Calculated properties

Formula; Space group; Method; Energy below which phonons contribute 90% of the ionic screening [meV]
Sc4Al4O11; P1, #1; r2SCAN+rVV10; 96